Task: estimate the r2SCAN meta-GGA result for CrRbO3Cl (P21/c).
Answer: maximum phonon frequency 1045 cm^-1, maximum ω_LO(Γ) 1045 cm^-1, average phonon frequency ⟨ω⟩ 317 cm^-1, Debye temp. (from avg. phonon frequency) 608 K, largest phonon band gap 492 cm^-1 and zero-point energy 59.0 meV/atom

Q: What does r2SCAN meta-GGA give for YMg2Cr3S8 (R-3m)?
A: The maximum phonon frequency is 398 cm^-1, the maximum ω_LO(Γ) is 392 cm^-1, the average phonon frequency ⟨ω⟩ is 241 cm^-1, the Debye temp. (from avg. phonon frequency) is 462 K, the largest phonon band gap is 0 cm^-1 and the zero-point energy is 44.8 meV/atom.

Task: estimate the r2SCAN meta-GGA result for PrSF (P4/nmm).
Answer: maximum phonon frequency 409 cm^-1, maximum ω_LO(Γ) 405 cm^-1, average phonon frequency ⟨ω⟩ 209 cm^-1, Debye temp. (from avg. phonon frequency) 401 K, largest phonon band gap 0 cm^-1 and zero-point energy 38.9 meV/atom

Task: estimate the r²SCAN+U result for MnTi4(PO4)6 (R-3).
Answer: maximum phonon frequency 1280 cm^-1, maximum ω_LO(Γ) 1275 cm^-1, average phonon frequency ⟨ω⟩ 501 cm^-1, Debye temp. (from avg. phonon frequency) 960 K, largest phonon band gap 260 cm^-1 and zero-point energy 93.1 meV/atom

Q: What does r²SCAN+rVV10 give for BaGa2Te4 (Cccm)?
A: The maximum phonon frequency is 237 cm^-1, the average phonon frequency ⟨ω⟩ is 113 cm^-1, the Debye temp. (from avg. phonon frequency) is 217 K, the largest phonon band gap is 29 cm^-1, the zero-point energy is 21.0 meV/atom and the gravimetric heat capacity at constant volume (298 K) is 0.215 J/(g K).

Task: estimate the r²SCAN+rVV10 result for Cs2SiSe4 (C2/m).
Answer: maximum phonon frequency 518 cm^-1, maximum ω_LO(Γ) 518 cm^-1, average phonon frequency ⟨ω⟩ 142 cm^-1, Debye temp. (from avg. phonon frequency) 273 K, largest phonon band gap 113 cm^-1 and zero-point energy 26.4 meV/atom

Q: What does r2SCAN meta-GGA give for BaLa2IrO8 (P2/m)?
A: The maximum phonon frequency is 906 cm^-1, the average phonon frequency ⟨ω⟩ is 310 cm^-1, the Debye temp. (from avg. phonon frequency) is 595 K, the largest phonon band gap is 189 cm^-1, the zero-point energy is 57.6 meV/atom and the gravimetric heat capacity at constant volume (298 K) is 0.329 J/(g K).

Task: estimate the r²SCAN+U result for orthoferrite FeSmO3 (Pnma).
Answer: maximum phonon frequency 656 cm^-1, average phonon frequency ⟨ω⟩ 323 cm^-1, Debye temp. (from avg. phonon frequency) 620 K, largest phonon band gap 53 cm^-1, zero-point energy 60.1 meV/atom and gravimetric heat capacity at constant volume (298 K) 0.393 J/(g K)